DFT results

| Formula | Symmetry | Case | Theory | Result |
|---|---|---|---|---|
| MgPtCd (10-10) | P6₃/mmc, No. 194 | - | r2SCAN meta-GGA | vacuum work function 3.64 eV |
| MgMn₅O₈ | I-4m2, No. 119 | element: O, face: (1 0 0) | r²SCAN+U | surface V_O formation energy 1.98 eV |
| BiTeI | P3m1 | (0001) surface | r²SCAN+rVV10 | surface energy γ 0.14 J/m^2 |
| BaSi2O5 | Pnma | - | G₀W₀@r²SCAN | quasi-particle gap from single-shot GW 8.06 eV |
| La₂MgO₂Se₂ | P4₂/nmc, No. 137 | - | r2SCAN meta-GGA | magnetization M 0.00 μB per atom |
| OsW₇S₁₆ | Cm, No. 8 | - | HSE06+D3 | ρ 8.20 g/cm³; decomposition energy ΔE_d (compound minus competing phases) 104 meV/atom |
| In3GaN4 | Cm | - | HSE06 hybrid DFT | cell volume per atom 14.4 Å³/atom |
| CsZr2Sb3O12 | R-3c | temperature: 300 | PET-OMAD, anharmonic (SCPH), static frequency at 300 K, on a structure that the potential relaxed and DFT didn't | lowest static optical phonon frequency at Γ (SCPH, ML potential, 300 K) -26 cm-1 |
| La₃GeCl₃ | I4₁32, No. 214 | - | r²SCAN+rVV10 | ρ 4.68 g/cm³; decomposition energy ΔE_d (compound minus competing phases) -14 meV/atom; crystal binding energy relative to isolated atoms 4.99 eV per atom; DOS at E_F 0.38 per eV per atom |
| Gd3Fe2Ni7 | R-3m | - | r2SCAN meta-GGA | maximum local magnetic moment 7.22 μ_B; net magnetization 0.98 T; Fermi-level spin polarization magnitude 45 %; min(E_non-FM) − E_FM -86 meV per magnetic atom |
| Nb₂Te | P4/nmm, No. 129 | - | r²SCAN+D4 | magnetization M 0.00 μB per atom |
| Nb₇Si₈PO₃₂ | Fmm2, No. 42 | - | HSE06 hybrid DFT | calculated bandgap 0.25 eV |